When ordered Ca₄As₂.₅P₀.₅ in I4̄, No. 82 is calculated with HISS, the electronic density of states near the Fermi level (within about 0.4 eV) is 0.547 states/eV per atom.

We ran PBEsol on Pt substituting for Pd (site 1 of 2) in NbWPd2Si2 in P21/m (1 in 8) and found that its electronic density of states near the Fermi level (within about 0.4 eV) is 0.503 states/eV per atom.

When Rb substituting for Ba in BaTiBi3 in P63/mmc (1 in 6) is calculated with HSE06, the electronic density of states near the Fermi level (within about 0.4 eV) is 0.497 states/eV per atom.

We ran PBEsol on V₃Sn in P4/mmm, No. 123 and found that its electronic density of states near the Fermi level (within about 0.4 eV) is 0.944 states/eV per atom.

When IrCo3Ag3Cu in P-4m2 is calculated with PBEsol, the electronic density of states near the Fermi level (within about 0.4 eV) is 1.047 states/eV per atom, the near-EF spin polarization is -62.82 % and the highest spin moment of any atom is 1.824 Bohr magnetons.

When a neutral B interstitial defect in PtPd₈ in I4/mmm, No. 139 (periodic cell with 27 atoms) is calculated with HSE12, the electronic density of states near the Fermi level (within about 0.4 eV) is 0.982 states/eV per atom.

When a substitutional Sc impurity at the Y site (16-fold site) in Y₃Ru₃Ga₈ in C2/m, No. 12 (1 out of 6) is calculated with optB88-vdW, the electronic density of states near the Fermi level (within about 0.4 eV) is 0.530 states/eV per atom.

We ran PBEsol on neutral antisite Au on the Zr sublattice in Heusler ZrAu₂In in Fm3̄m, No. 225 (periodic cell with 32 atoms) and found that its electronic density of states near the Fermi level (within about 0.4 eV) is 0.377 states/eV per atom.

We ran HSE06 on a neutral Hf vacancy (next to 4 C and 2 N) in HfZrCN in P4mm (48-atom cell) and found that its electronic density of states near the Fermi level (within about 0.4 eV) is 0.177 states/eV per atom.

We ran PBEsol on a substitutional P impurity at the N site (next to 3 Mo and 3 W) in WMo₂CrN₄ in P6̄m2, No. 187 (1 out of 16) and found that its electronic density of states near the Fermi level (within about 0.4 eV) is 0.555 states/eV per atom.

When a substitutional Co impurity at the Mn site (6-fold site) in Mn₅NiS₈ in I4̄m2, No. 119 (1 out of 10) is calculated with PBEsol, the electronic density of states near the Fermi level (within about 0.4 eV) is 0.515 states/eV per atom, the near-EF spin polarization is -34.87 %, the total spin magnetic moment of the cell is 8.051 Bohr magnetons and the highest spin moment of any atom is 3.169 Bohr magnetons.

We ran HSE06 on a substitutional Ta impurity at the Nb site in Cs₂NaNbOF₅ in I4mm, No. 107 (1 out of 4) and found that its electronic density of states near the Fermi level (within about 0.4 eV) is 0.271 states/eV per atom.

We ran r2SCAN+SOC on the neutral Al vacancy (site 1 of 6) in ordered Ba₀.₂₅Ca₀.₇₅Al₂ in Cm, No. 8 (periodic cell with 36 atoms) and found that its electronic density of states near the Fermi level (within about 0.4 eV) is 0.468 states/eV per atom.

We ran HSE06 on a substitutional Pt impurity at the Ag site in AgGa₂Al₅ in C2/m, No. 12 (1 out of 4) and found that its electronic density of states near the Fermi level (within about 0.4 eV) is 0.301 states/eV per atom.

We ran BEEF-vdW on the neutral C vacancy in Zr₄GaGeC₂ in P6̄m2, No. 187 (periodic cell with 32 atoms) and found that its electronic density of states near the Fermi level (within about 0.4 eV) is 0.442 states/eV per atom.

We ran PBEsol on Mn substituting for Cu (next to 4 Co and 8 Cu) in Co3AgCu3 in I4mm (1 in 15) and found that its electronic density of states near the Fermi level (within about 0.4 eV) is 0.793 states/eV per atom, its near-EF spin polarization is -54.30 %, its total spin magnetic moment of the cell is 27.38 Bohr magnetons and its highest spin moment of any atom is 3.109 Bohr magnetons.

We ran MS-PBEl on La substituting for Ti in alpha-Ti in P63/mmc (1 in 36) and found that its electronic density of states near the Fermi level (within about 0.4 eV) is 1.210 states/eV per atom.

When a substitutional Pb impurity at the Al site (site 1 of 2) in D022 tantalum trialuminide in I4/mmm, No. 139 (1 out of 27) is calculated with OFR2, the electronic density of states near the Fermi level (within about 0.4 eV) is 0.215 states/eV per atom.

When substitutional Ir (12-fold site) in A15 tungsten (1 out of 32) is calculated with r2SCAN, the electronic density of states near the Fermi level (within about 0.4 eV) is 0.460 states/eV per atom.

We ran r2SCAN+SOC on neutral antisite Au on the Cu sublattice (next to 1 Al, 8 Au and 5 Cu) in Au₅Cu₄Al in P4/mmm, No. 123 (periodic cell with 40 atoms) and found that its electronic density of states near the Fermi level (within about 0.4 eV) is 0.278 states/eV per atom.

We ran r2SCAN on the neutral Sc vacancy in ScAu₄Zn₃ in P4/mmm, No. 123 (periodic cell with 32 atoms) and found that its electronic density of states near the Fermi level (within about 0.4 eV) is 0.344 states/eV per atom.

When Mg₂Zr₂Ti in I4/mmm, No. 139 is calculated with PBEsol, the electronic density of states near the Fermi level (within about 0.4 eV) is 0.746 states/eV per atom.

When a substitutional Sr impurity at the Ba site in BaCuSi in P2₁3, No. 198 (1 out of 8) is calculated with PBEsol, the electronic density of states near the Fermi level (within about 0.4 eV) is 0.549 states/eV per atom.

When the neutral Ni vacancy in NiZnGa in P4₂/mmc, No. 131 (periodic cell with 24 atoms) is calculated with r2SCAN, the electronic density of states near the Fermi level (within about 0.4 eV) is 0.344 states/eV per atom.